formula	symmetry	method	r2SCAN-calculated gap in the absence of spin-orbit effects [eV]
C8H18N4O4	P21/c	DFT (r2SCAN)	3.09
HgAu2S2	C2/m	DFT (r2SCAN)	1.53